DFT results

Formula & Symmetry & Case & Method & Remark & Result \\
\hline
Mo7TaNb & Fmm2 & - & DFT-HSE06 & - & density of states within about 0.4 eV of the Fermi energy 0.392 states/eV per atom; ΔE_mix vs. I4/mmm NbMo8 and I4/mmm NbTa8 -51.51 meV/atom \\
SrAgAuSiTe3Se & P1 & - & DFT-HSE06 & doubtful: the cell and its end members may not have kept one structure & ΔE_mix vs. P1 SrAg2SiTe3Se and P1 SrAu2SiTe3Se -1.276 meV/atom \\
Sn3Pt2MgSr2 & Cm & - & DFT-PBEsol & - & θD from elastic constants 231.5 K \\
TaTi5 & P-62m & Mo_Ta center, on 1 of 6 sublattice sites & DFT-HSE06 & - & substitution energy 0.4 eV \\
Co7Ti4Ge6 & Im-3m & Ga_Ge center, on 1 of 12 sublattice sites & PET-OMAD-S (machine-learned potential) & - & substitution energy 0.4 eV \\
cubic Hf3N4 & I-43d & neutral N interstitial, 28-atom cell, N-rich & DFT-r2SCAN & doubtful & formation enthalpy 4.3 eV \\
SnZn2GeN4 & Pmn21 & - & mBJ & - & calculated Eg 1.8 eV \\
Ti5GaSb2 & I4/mcm & (101) surface, 4.6 Å film & DFT-HSE06 & doubtful: it includes the strain energy of another functional's geometry & γ_surf 1.6 J m⁻² \\
La2BiO2 & I4/mmm & neutral Bi vacancy, 25-atom cell & WC & - & density of states within about 0.4 eV of the Fermi energy 0.219 states/eV per atom \\
Hf5Te8 & C2/m & B_i^0 center, 26-atom supercell & DFT-r2SCAN & - & density of states within about 0.4 eV of the Fermi energy 0.431 states/eV per atom \\
Ba4SbTe2Cl & I4/mmm & - & DFT-PBEsol & - & θD from elastic constants 176.7 K \\
TiHfPt2Se8 & P2/m & - & r²SCAN+rVV10 & doubtful: it includes the strain energy of another functional's geometry & ΔE_mix vs. P2/m TiPt3Se8 and P2/m TiHf3Se8 54.30 meV/atom \\
NbW2TiO8 & Cmmm & - & DFT-r2SCAN & - & mean atomic volume 11 Å³ per atom \\
(001) Y4Ge2N surface & I4/mmm & 7.5 Å thick film & r²SCAN+rVV10 & - & γ_surf 1.1 J m⁻² \\
Ga3Rh4Sc & R-3m & - & DFT-HSE06 & - & density of states within about 0.2 eV of the Fermi energy 0.203 states/eV per atom \\
(110) In2Y3La surface & Pmc21 & 14.0 Å thick film & DFT-HSE06 & - & density of states within about 0.2 eV of the Fermi energy 0.659 states/eV per atom \\